When MoO2Cl2 adsorbed on a bare TiN(100) slab (coverage 0.86 per nm², intact) is calculated with r2SCAN+rVV10, the length of the shortest adsorbate-to-surface Cl-Ti bond is 2.46 Å, the length of the shortest adsorbate-to-surface Mo-N bond is 2.02 Å, the length of the shortest adsorbate-to-surface O-Ti bond is 1.92 Å, the maximum adsorption-induced Mo–Cl bond length change is 0.289 Å and the maximum adsorption-induced Mo–O bond length change is 0.183 Å. We ran r2SCAN+rVV10 on atomic Cl adsorbed on fluorinated anatase TiO2(001), with 4.7 terminal F per nm² (coverage 0.78 per nm²) (remark: distant slab atoms move, so it may depend on the cell's size; the real surface's reconstruction is left out) and found that its length of the shortest adsorbate-to-surface Cl-Ti bond is 2.36 Å.